Computed values

At the PET-OMat-S (machine-learned potential) level, Au4Pt5 (space group I4/mmm) shows an E_form of 0.04 eV/atom.